Simulation summary

formula  symmetry  system  functional  remark  result
BaSbO(BO$_3$)  Pnma, No. 62  silicon at the boron position  r2SCAN with HSE06 band edges  -  transition level above valence band (+1/0) 2.66 eV; transition level below conduction band (+1/0) 2.18 eV; transition level above valence band (0/-1) 4.56 eV; transition level below conduction band (0/-1) 0.28 eV
SnPO3F  P21/c  O vacancy, site 4e at 0.24 0.58 0.98  DD-RSH-CAM  further charges may be stable  transition level above valence band (+2/0) 2.53 eV; transition level below conduction band (+2/0) 3.36 eV
Mg2HgZnS4  I-42m  Hg vacancy  DFT-HSE06  further charges may be stable  transition level above valence band (+4/+2) 0.06 eV; transition level below conduction band (+4/+2) 2.73 eV; transition level above valence band (+2/-1) 1.08 eV; transition level below conduction band (+2/-1) 1.71 eV; transition level above valence band (-1/-2) 1.17 eV; transition level below conduction band (-1/-2) 1.62 eV
InSiTe  R-3m  interstitial H  DD-RSH-CAM  -  transition level above valence band (+1/-1) 0.43 eV; transition level below conduction band (+1/-1) 0.49 eV
Bi$_2$TeO$_6$  P2$_1$/c, No. 14  tellurium vacancy  DFT-HSE06  -  transition level above valence band (-2/-3) 2.17 eV; transition level below conduction band (-2/-3) 2.74 eV; transition level above valence band (-3/-6) 2.93 eV; transition level below conduction band (-3/-6) 1.99 eV
Ga$_2$TeS$_4$  I4/m, No. 87  tellurium vacancy  r2SCAN+rVV10 with HSE06 band edges  further charges may be stable  transition level above valence band (0/-2) 0.39 eV; transition level below conduction band (0/-2) 2.19 eV
M'-LuTaO4  P2/c  interstitial O  DFT-HSE06  further charges may be stable  transition level above valence band (+2/0) 0.78 eV; transition level below conduction band (+2/0) 4.98 eV; transition level above valence band (0/-2) 2.65 eV; transition level below conduction band (0/-2) 3.10 eV
MgCdTeSe  R3m, No. 160  lithium at the magnesium position  DFT-HSE06  -  transition level above valence band (0/-1) 0.11 eV; transition level below conduction band (0/-1) 1.72 eV